Simulation summary

AgNaS (space group Cmcm) / AM05 / ΔE_f: -0.6 eV per atom
K4InTaCl12 (space group R-3m), +3% biaxial strain in the (0001) plane, other dimensions held / DFT-PBEsol / theoretical energy gap: 1.9 eV
Nb3TiC2 (space group Cm) / DFT-PBEsol / density: 7.195 g cm⁻³ / avg. NN distance r_NN: 2.129 Å / a-axis lattice constant: 10.64 Å / lattice parameter b: 3.136 Å / c: 5.259 Å / β angle of the conventional unit cell: 112.7 °
scandium indium aluminum nitride Sc2In3AlN6 (space group Pm), uniaxial [100] strain of -2% / SevenNet-l3i5 (machine-learned potential) / atomic volume: 12 Å3/atom
MoSeTe, two-dimensional (2D) nanosheet / DFT-PBEsol (remark: doubtful) / ionization energy: 4.8 eV
germanium diselenide (space group Pa-3) / DFT (LDA) (remark: doubtful) / average DOS within approximately ±0.4 eV of the Fermi level: 0.206 states/eV per atom
CoC2N2S2, two-dimensional (2D) nanosheet / HSE03 / net magnetic moment μ: 0.1 μB/atom
rubidium strontium iron arsenide RbSrFe4As4 (space group C2/m) / DFT-PBE / average DOS within approximately ±0.2 eV of the Fermi level: 0.758 states/eV per atom / spin polarization near E_F: -28.85 % / largest on-site spin moment: 1.319 Bohr magnetons
bismuth telluride, two-dimensional (2D) nanosheet, uniaxial Δa/a_0 = +1%, with a the shortest lattice vector / DFT-PBEsol / average electron effective mass: 0.09 m_e
rock-salt ScSe (space group Fm-3m) / PET-OMat-S (machine-learned potential) / arithmetic mean of the Voigt and Reuss shear moduli: 29.86 GPa / E_Hill: 79.83 GPa / elastic constant C11: 180.5 GPa / elastic constant C12: 31.89 GPa / elastic constant C44: 14.46 GPa / Poisson's ratio (Hill): 0.337
tantalum vanadium oxide TaVO5 (space group I4mm), at the lattice parameters of TaNbO5 / DFT-PBE / avg. NN distance r_NN: 1.879 Å / mean bond length between the V site and its 5 nearest neighbours: 1.872 Å
YScSi2O7 (space group C2), +2.4% (001) biaxial strain / DFT-PBEsol (remark: without LO-TO splitting) / highest Γ-point phonon frequency: 1012 cm⁻¹
ordered Sc0.5Al0.5N (space group P-6m2) / DFT (LDA) / a-axis lattice constant: 3.495 Å / c: 4.303 Å / density: 3.646 g cm⁻³ / avg. NN distance r_NN: 2.018 Å / shortest Sc–neighbor distance in the first coordination shell: 2.018 Å / longest Sc–neighbour distance in the first coordination sphere: 2.151 Å
Ni3Sn2Bi2 intermetallic (space group Cm), uniaxial [100] strain of +3% / DFT-PBEsol / atomic volume: 19 Å3/atom
scandium yttrium aluminum nitride ScY2AlN4 (space group P-42m) / DFT-PBEsol / ΔE_f: -1.5 eV per atom
NbZn2 intermetallic (space group Fd-3m) / PET-MAD-S 1.6 (machine-learned potential) / ΔE_f: -0.3 eV per atom
ordered TlCl0.5I0.5 (space group Amm2), uniaxial [100] strain of -1.5% / MACE-MPA-0 (machine-learned potential) / lowest zone-center optical phonon frequency (negative if imaginary): -34.24 cm⁻¹
vanadium niobium oxide VNbO4 (space group P21/c), spin polarisation off / PW91 (remark: doubtful: it includes the strain energy of another functional's geometry) / energy relative to the ferromagnetically initialized configuration: 352.4 meV per V atom
manganese titanate-II, -3% (0001) biaxial strain / DFT-r2SCAN (remark: doubtful) / average electron effective mass: 2.06 m_e
cesium calcium chloride Cs2CaCl4 (space group I4/mmm) / SevenNet-l3i5 (machine-learned potential) / ΔE_f: -2.2 eV per atom
hexagonal zinc sulfide, uniaxial [0001] strain of +1.5% / PET-OMat-S+D3(BJ) (machine-learned potential) / lowest zone-center optical phonon frequency (negative if imaginary): 71.61 cm⁻¹
Hf3ZrN2 (space group Amm2) / DFT-r2SCAN / longest Zr–neighbour distance in the first coordination sphere: 2.280 Å
magnesium zinc oxide Mg2ZnO3 (space group P-6m2), uniaxial [1-100] strain of +2.4% / MACE-MPA-0 (machine-learned potential) / atomic volume: 11 Å3/atom
Al6NP5 (space group C222) / DFT-PBE / average electron effective mass: 0.28 m_e